Computed values

| Compound | Space group | Case | Method | Remark | Vacuum work function [eV] |
|---|---|---|---|---|---|
| Sn3TeSe8 | - | substitutional I on the Se site (next to 3 Sn) in a sheet, 1 out of 24 | HSE06 hybrid DFT | - | 4.94 |
| ordered PdGe0.5Si0.5 | P4mm, #99 | (110) face, 4.8 Å thick film | HSE06 hybrid DFT | - | 4.77 |
| Fe7Co | I4/mmm, #139 | (100) face, 4.0 Å thick film | PBEsol+SOC | - | 4.85 |
| Ni2AgIn | P-3m1, #164 | (10-10) face, 14.6 Å thick film | DFT-LDA | - | 4.47 |
| ZrRuSb | F-43m, #216 | (110) face, 19.9 Å thick film | TM | - | 3.94 |
| LaPd2Sb2 | P4/nmm, #129 | (100) face, 4.6 Å thick film | r2SCAN meta-GGA | - | 4.33 |
| Ir2Rh | I41/amd, #141 | (001) face, 17.2 Å thick film | TASK | - | 5.05 |
| HfPd4Al3 | R-3m, #166 | (11-20) face, 11.0 Å thick film | r2SCAN meta-GGA | - | 4.46 |
| CePd2Si2 | I4/mmm, #139 | (100) face, 4.1 Å thick film | HISS | doubtful | 4.11 |
| Nb8In | I4/mmm, #139 | (110) face, 13.9 Å thick film | r2SCAN meta-GGA | - | 4.51 |
| Sc2AlN3 | P21/m, #11 | (100) face, 16.0 Å thick film | r2SCAN meta-GGA | - | 3.43 |
| CaTaIr | P4/nmm, #129 | (100) face, 6.7 Å thick film | r2SCAN meta-GGA | - | 3.68 |
| TmAuSn | F-43m, #216 | (110) face, 4.7 Å thick film | DFT (PBEsol) | - | 3.49 |
| Ti2RuRh | Fm-3m | (110) surface, 8.6 Å film | DFT (PBEsol) | - | 4.52 |
| MnFe6Al5 | - | thin (010)-oriented layer, ~12 Å thick ({110} of the parent cubic lattice) | mBEEF | doubtful | 4.77 |
| HfMoN2 | P-6m2, #187 | (11-20) face, 7.3 Å thick film | r2SCAN meta-GGA | - | 4.16 |
| Co3Al4 | R-3m, #166 | (0001) face, 6.4 Å thick film | HSE03 | - | 4.27 |
| CaYIr2Ga | Imm2, #44 | (010) face, 8.6 Å thick film | BEEF-vdW | - | 3.67 |
| KSrBi | - | thin (10-10)-oriented layer, about 10 Å thick, with phosphorus in place of the outermost bismuth | optPBE-vdW | - | 3.40 |
| Sr2Mn3As2O2 | I4/mmm, #139 | (100) face, 7.8 Å thick film | vdW-DF | - | 2.93 |
| Y4RhNi | C2/c, #15 | (110) face, 12.4 Å thick film | HSEsol | - | 3.29 |
| Cs2TaBr6 | Fm-3m, #225 | (110) face, 11.3 Å thick film | r²SCAN+SOC | - | 3.84 |
| WIr3 | Pmmn, #59 | (001) face, 9.6 Å thick film | r2SCAN meta-GGA | - | 5.27 |
| Cs2IrClBr5 | I4mm, #107 | (100) face, 7.4 Å thick film | DFT (PBEsol) | - | 5.82 |